[HSE06@PBE] monoclinic Ga₅AlP₂As₄ (space group Pm), P_As[0] (site 3 of 4), 24 atoms/cell: calculated widest gap in the density of states around E_F = 1.845 eV, calculated E_LUMO − E_HOMO = 1.845 eV
[SevenNet-0+D3(BJ) (machine-learned potential)] tetragonal Ca₄BiSbO (space group I4mm): volume per atom = 25 Å3/atom
[r2SCAN+rVV10] W2MoSi6 (space group C222), (001) surface, 13.2 Å film: vacuum work function = 4.3 eV
[r2SCAN+D3(BJ)] monoclinic Hf₂S₂SeTe (space group Pm), 2D slab, 2L: calculated energy band gap = 0.3 eV
[r²SCAN] Pt2CuAl6 (space group I4/mmm), (100) surface, 8.3 Å film: vacuum work function = 4.5 eV
[r2SCAN+D4] rhombohedral bismuth telluride (Bi₂Te₃) (space group R3̄m), 2D slab, 3L: CBM depth below vacuum = 4.4 eV [experiment: Bi2Te3 (R-3m): electron affinity = 5.2 eV]
[r²SCAN] tetragonal Zr₂Ga (space group I4/mcm), (101)-oriented surface, t_film = 6.3 Å: average DOS within approximately ±0.2 eV of the Fermi level = 0.903 states/eV per atom
[PBE0@PBE] ordered Ga₀.₄Al₀.₆As, (100) surface slab, thickness ≈ 8 Å, indexed as {110} in the underlying cubic cell: calculated E_g^dir = 2.443 eV
[r2SCAN+rVV10] monoclinic SnGeS₂Se₂ (space group Pm), 2D slab, 2L (remark: doubtful): ionization potential (IP) = 6.0 eV
[MACE-MPA-0+D3(BJ) (machine-learned potential)] orthorhombic Na₂CdCl₄ (space group Pbam), Clᵢ[0], 28-atom cell, chemical potentials of the pure elements (remark: doubtful): energy of formation = 0.3 eV
[r2SCAN+SOC] orthorhombic TiTaSi₄ (space group Amm2) (remark: doubtful: it includes the strain energy of another functional's geometry): ΔH_f = -0.4 eV atom⁻¹
[PET-OMat-S (machine-learned potential)] orthorhombic Sc₂In₄AlGaN₈ (space group Amm2) (remark: doubtful: the cells may differ in a second way, such as a distortion that only some of them made, so their differences needn't come from the stated change): volume per atom = 12 Å3/atom
[MACE-MPA-0 (machine-learned potential)] monoclinic Co₃PdGe₄ (space group C2/m): ΔH_f = -0.2 eV atom⁻¹
[PBE] hexagonal AgAl (space group P6̄m2), V_Al[0], 36 atoms/cell: average DOS within approximately ±0.4 eV of the Fermi level = 0.236 states/eV per atom
[HSE06@PBE] orthorhombic Na₂MgCl₄ (space group Pbam), (100)-oriented surface, t_film = 6.9 Å: ionization potential (IP) = 8.0 eV
[PBE] orthorhombic Si₂GeN₄ (space group Imma): mean clamped-ion dielectric constant = 5.859
[PBE] tetragonal diplatinum silicide (Pt₂Si) (space group I4/mmm), (100)-oriented surface, t_film = 5.9 Å: vacuum work function = 5.0 eV [experiment: Pt2Si (I4/mmm): work function = 5.6 eV]
[r²SCAN] TlBi (space group F-43m), (110) surface, 19.4 Å film (remark: doubtful: the cells may differ in a second way, such as a distortion that only some of them made, so their differences needn't come from the stated change): average nearest-neighbor distance = 2.970 Å
[MACE-MPA-0 (machine-learned potential)] orthorhombic TaIrSi₂ (space group Pmn2₁), (100)-oriented surface, t_film = 8.3 Å: E_surf = 1.4 J m⁻²
[PBEsol] MgSn₃O₄, 2D slab (remark: doubtful): CBM depth below vacuum = 2.8 eV
[PBEsol] Cu4InGa3O8 (space group P2/m), Si substituting for Ga (site 1 of 3), 1 in 6: substitution energy E_sub = -0.4 eV
[PBEsol] monoclinic In₂YAlN₄ (space group Pm): a-axis length = 5.433 Å, b lattice parameter = 3.471 Å, cell parameter along the c axis = 6.159 Å
[SevenNet-0 (machine-learned potential)] Heusler VMn₂Al (space group Fm3̄m): volume per atom = 12 Å3/atom
[LDA] orthorhombic TiCr₂Si₆ (space group C222), (001)-oriented surface, t_film = 12.7 Å (remark: doubtful): average DOS within approximately ±0.2 eV of the Fermi level = 0.601 states/eV per atom
[PBE+D3(BJ)] Ga8Se7S (space group P1), neutral Ga vacancy (site 3 of 8), 32-atom cell: average outward displacement of the defect's nearest neighbors = -0.262 Å, maximum atomic displacement in the host lattice = 1.260 Å
[SCAN] GeSi2O6 (space group C2): calculated widest gap in the density of states around E_F = 4.978 eV, calculated E_LUMO − E_HOMO = 4.978 eV
[PBEsol] Si3CGe2 (space group Cm), neutral Si vacancy (next to 1 C), 30-atom cell, from the pure elements: energy of formation = 2.0 eV
[AM05] trigonal ordered ZnSe₀.₅Te₀.₅ (space group P3m1): volume per atom = 26 Å3/atom
[r2SCAN+D3(BJ)-ATM] rhombohedral ordered GaP₀.₄As₀.₆ (space group R3m), Sb_As (site 2 of 3), 1 out of 12 (remark: doubtful: it includes the strain energy of another functional's geometry): substitution energy E_sub = 0.9 eV
[PET-OMat-S (machine-learned potential)] orthorhombic TiNiSi (space group Pnma), (001) surface, 7.0 Å film: E_surf = 2.4 J m⁻²
[r²SCAN] BeZn2S3 (space group P3m1), neutral Be interstitial, 24-atom cell: maximum atomic displacement in the host lattice = 1.083 Å
[PET-OMAD-S (machine-learned potential)] rhombohedral AgAu₄CuSn₆ (space group R3): volume per atom = 22 Å3/atom